r2SCAN (VASP, four layers) predicts that oxygen on Ir(111) at +1.5% strain has an E_ad of O at 1/4 ML coverage of -1.82 eV, a ΔΦ at 1/4 ML of 0.11 eV and a perpendicular stretch frequency ν_⊥ of O adatoms at 1/4 ML of 486 1/cm. BEEF-vdW (Quantum ESPRESSO, free layers: 2, layers: 4, spin orbit: False) predicts that atomic oxygen on a Ta monolayer on V/Ta(110) has an E_ad of O at 1/4 ML coverage of -4.82 eV and a ΔΦ at 1/4 ML of -0.15 eV. HSE06 (our DFT code) predicts that O on Zr(0001) under -1.3% strain has an E_ad of O at 1/4 ML coverage of -6.13 eV, an E_ads(O) from 1/4 to 1/2 ML of -6.02 eV, a differential O adsorption energy from 1/2 to 1 ML of -5.32 eV and a ΔΦ at 1/4 ML of -0.19 eV. the mean of r2SCAN and BEEF-vdW gives O on Ni(111) under +4% strain an E_ad of O at 1/4 ML coverage of -2.55 eV, a ΔΦ at 1/4 ML of 0.84 eV and a ΔE for exchanging the top two layers in the presence of oxygen of 0.00 eV per atom. PET-MAD (a learned potential) predicts that O on the Nb(110)-supported Mo monolayer with an interlayer of W (slab strained by +2%) has an E_ad of O at 1/4 ML coverage of -4.95 eV, an E_ads(O) from 1/4 to 1/2 ML of -4.85 eV, a differential O adsorption energy from 1/2 to 1 ML of -4.29 eV and a perpendicular stretch frequency ν_⊥ of O adatoms at 1/4 ML of 455 1/cm. PET-MAD (a learned potential) gives oxygen on a monolayer of Tc on Au on Pd(111) at +4% strain an E_ad of O at 1/4 ML coverage of -5.53 eV, an E_ads(O) from 1/4 to 1/2 ML of -4.62 eV, a differential O adsorption energy from 1/2 to 1 ML of -3.83 eV and a perpendicular stretch frequency ν_⊥ of O adatoms at 1/4 ML of 386 1/cm. r2SCAN (VASP) predicts that the O/Sc(0001) adsorption system has an E_ad of O at 1/4 ML coverage of -6.76 eV, an E_ads(O) from 1/4 to 1/2 ML of -6.72 eV, a differential O adsorption energy from 1/2 to 1 ML of -6.70 eV and a perpendicular stretch frequency ν_⊥ of O adatoms at 1/4 ML of 284 1/cm. the mean of r2SCAN and BEEF-vdW gives oxygen on a +2% strained ruthenium (0001) surface with a layer of palladium just beneath the top atomic layer an E_ad of O at 1/4 ML coverage of -3.29 eV, an E_ads(O) from 1/4 to 1/2 ML of -2.81 eV, a differential O adsorption energy from 1/2 to 1 ML of -2.13 eV, a ΔΦ at 1/4 ML of 0.04 eV, a perpendicular stretch frequency ν_⊥ of O adatoms at 1/4 ML of 435 1/cm and a ΔE for exchanging the top two layers in the presence of oxygen of 0.057 eV per atom. PET-MAD (a learned potential) predicts that O on Al(111) under +8% strain has an E_ad of O at 1/4 ML coverage of -5.36 eV, an E_ads(O) from 1/4 to 1/2 ML of -5.81 eV, a differential O adsorption energy from 1/2 to 1 ML of -6.43 eV and a perpendicular stretch frequency ν_⊥ of O adatoms at 1/4 ML of 349 1/cm. PET-MAD (a learned potential) predicts that oxygen on a -1.3% strained aluminum (111) surface with a layer of titanium just beneath the top atomic layer has an E_ad of O at 1/4 ML coverage of -5.25 eV, an E_ads(O) from 1/4 to 1/2 ML of -5.38 eV, a differential O adsorption energy from 1/2 to 1 ML of -6.06 eV and a perpendicular stretch frequency ν_⊥ of O adatoms at 1/4 ML of 384 1/cm. the mean of r2SCAN and BEEF-vdW gives O on the Re(0001)-supported Ir monolayer with an interlayer of Os (slab strained by -5%) an E_ad of O at 1/4 ML coverage of -1.34 eV, an E_ads(O) from 1/4 to 1/2 ML of -0.876 eV, a ΔΦ at 1/4 ML of 0.45 eV, a perpendicular stretch frequency ν_⊥ of O adatoms at 1/4 ML of 523 1/cm and a ΔE for exchanging the top two layers in the presence of oxygen of -0.28 eV per atom. r2SCAN (VASP) predicts that adsorbed oxygen on a single-layer Tc skin on Ir(111) has an E_ad of O at 1/4 ML coverage of -3.71 eV, an E_ads(O) from 1/4 to 1/2 ML of -3.47 eV, a differential O adsorption energy from 1/2 to 1 ML of -3.09 eV, a ΔΦ at 1/4 ML of 0.21 eV and a perpendicular stretch frequency ν_⊥ of O adatoms at 1/4 ML of 512 1/cm. the mean of r2SCAN and BEEF-vdW gives oxygen on Pt(111) at -3% strain (remark: the structure didn't stay intact) an E_ad of O at 1/4 ML coverage of -0.766 eV, an E_ads(O) from 1/4 to 1/2 ML of -0.399 eV, a differential O adsorption energy from 1/2 to 1 ML of 1.40 eV, a ΔΦ at 1/4 ML of 0.12 eV, a perpendicular stretch frequency ν_⊥ of O adatoms at 1/4 ML of 482 1/cm and a ΔE for exchanging the top two layers in the presence of oxygen of 0.00 eV per atom. PET-MAD (a learned potential) predicts that chemisorbed oxygen on two monolayers of Ir on Os(0001) at -4.2% strain has an E_ad of O at 1/4 ML coverage of -2.76 eV, an E_ads(O) from 1/4 to 1/2 ML of -2.23 eV, a differential O adsorption energy from 1/2 to 1 ML of -0.562 eV and a perpendicular stretch frequency ν_⊥ of O adatoms at 1/4 ML of 556 1/cm. r2SCAN (VASP) predicts that adsorbed oxygen on a single-layer Cu skin on Zn(0001) has an E_ad of O at 1/4 ML coverage of -1.86 eV, an E_ads(O) from 1/4 to 1/2 ML of -0.872 eV, a differential O adsorption energy from 1/2 to 1 ML of 0.856 eV, a ΔΦ at 1/4 ML of 0.35 eV and a perpendicular stretch frequency ν_⊥ of O adatoms at 1/4 ML of 442 1/cm. HSE06 (our DFT code) predicts that oxygen on a monolayer of Mo on Pt(111) at +3% strain has an E_ad of O at 1/4 ML coverage of -4.52 eV, an E_ads(O) from 1/4 to 1/2 ML of -4.53 eV and a ΔΦ at 1/4 ML of -0.29 eV. BEEF-vdW (Quantum ESPRESSO) predicts that adsorbed oxygen on a single-layer Nb skin on Mo(110) has an E_ad of O at 1/4 ML coverage of -4.70 eV, an E_ads(O) from 1/4 to 1/2 ML of -4.22 eV, a differential O adsorption energy from 1/2 to 1 ML of -3.54 eV, a ΔΦ at 1/4 ML of 0.11 eV and a perpendicular stretch frequency ν_⊥ of O adatoms at 1/4 ML of 497 1/cm. the mean of r2SCAN and BEEF-vdW predicts that O on Y(0001) under -2% strain has an E_ad of O at 1/4 ML coverage of -6.24 eV, an E_ads(O) from 1/4 to 1/2 ML of -6.29 eV, a differential O adsorption energy from 1/2 to 1 ML of -6.49 eV and a ΔE for exchanging the top two layers in the presence of oxygen of 0.00 eV per atom. the mean of r2SCAN and BEEF-vdW gives atomic oxygen on the Al monolayer supported on Ag/Au(111) an E_ad of O at 1/4 ML coverage of -4.39 eV, a perpendicular stretch frequency ν_⊥ of O adatoms at 1/4 ML of 321 1/cm and a ΔE for exchanging the top two layers in the presence of oxygen of 1.9 eV per atom. RPA (VASP) gives oxygen on a monolayer of Pt on Ir(111) an E_ad of O at 1/4 ML coverage of -0.782 eV. PET-MAD (a learned potential) gives oxygen on a monolayer of Pb on Ag(111) an E_ad of O at 1/4 ML coverage of -5.13 eV, an E_ads(O) from 1/4 to 1/2 ML of -1.81 eV, a differential O adsorption energy from 1/2 to 1 ML of 0.796 eV and a perpendicular stretch frequency ν_⊥ of O adatoms at 1/4 ML of 279 1/cm. the mean of r2SCAN and BEEF-vdW predicts that atomic oxygen on a Re monolayer on Rh/Re(0001) has an E_ad of O at 1/4 ML coverage of -3.60 eV, an E_ads(O) from 1/4 to 1/2 ML of -3.36 eV, a differential O adsorption energy from 1/2 to 1 ML of -3.07 eV, a ΔΦ at 1/4 ML of -0.11 eV, a perpendicular stretch frequency ν_⊥ of O adatoms at 1/4 ML of 519 1/cm and a ΔE for exchanging the top two layers in the presence of oxygen of 0.28 eV per atom. the mean of r2SCAN and BEEF-vdW gives O on Tc(0001) under -1.5% strain an E_ad of O at 1/4 ML coverage of -3.51 eV, an E_ads(O) from 1/4 to 1/2 ML of -3.26 eV, a differential O adsorption energy from 1/2 to 1 ML of -2.71 eV, a ΔΦ at 1/4 ML of 0.38 eV, a perpendicular stretch frequency ν_⊥ of O adatoms at 1/4 ML of 524 1/cm and a ΔE for exchanging the top two layers in the presence of oxygen of 0.00 eV per atom. PET-MAD (a learned potential) predicts that O/Ni(1 ML)/Cu(111) (ε = +7.5%) has an E_ad of O at 1/4 ML coverage of -4.26 eV, an E_ads(O) from 1/4 to 1/2 ML of -3.55 eV, a differential O adsorption energy from 1/2 to 1 ML of -2.08 eV and a perpendicular stretch frequency ν_⊥ of O adatoms at 1/4 ML of 411 1/cm.